compound & space group & case & method & remark & top optical phonon [cm⁻¹] \\
\hline
UNiSb2 & P4/nmm, No. 129 & - & DFT (PBEsol) & not the ground state; without LO-TO splitting & 203 \\
Ca2ScPd4Ge3 & P-4m2, No. 115 & - & DFT (PBEsol) & without LO-TO splitting & 254 \\
Rh5Co & Cmmm & - & SevenNet-0 (machine-learned potential) & without LO-TO splitting & 206 \\
CoPd2Zn & P4mm, No. 99 & - & DFT (PBEsol) & without LO-TO splitting & 256 \\
Sr3NiO & Pm-3m, No. 221 & - & PET-OMat-S (machine-learned potential) & without LO-TO splitting & 243 \\
BaSrCu2S2F2 & P4mm, No. 99 & - & r2SCAN meta-GGA & without LO-TO splitting & 311 \\
V3Mn3Sb2 & R32, No. 155 & - & SevenNet-l3i5 (machine-learned potential) & without LO-TO splitting & 254 \\
ordered Zr0.5Ti0.5Pd & P4/mmm, No. 123 & - & DFT (PBEsol) & without LO-TO splitting & 246 \\
Mg5AgIn & P4/mmm, No. 123 & - & vdW-DF-C09 & without LO-TO splitting & 279 \\
MgTiPd4 & Cmmm, No. 65 & - & HSE06 hybrid DFT & without LO-TO splitting & 320 \\
Pd4PtS & C2/m, No. 12 & - & DFT (PBEsol) & without LO-TO splitting & 313 \\
PbFI & - & ultrathin sheet & DFT-LDA & without LO-TO splitting & 350 \\
Cd4HgO5 & I4/m & - & MACE-MPA-0 (machine-learned potential) & without LO-TO splitting & 348 \\
Ag2InSeS2 & Cc, No. 9 & - & PET-OMAD-S (machine-learned potential) & without LO-TO splitting & 305 \\
Cs2TiI6 & Fm-3m & - & r²SCAN+D3(BJ)-ATM & without LO-TO splitting & 199 \\
Ta2Ag9Ni & P4/mmm & - & DFT (PBEsol) & without LO-TO splitting & 182 \\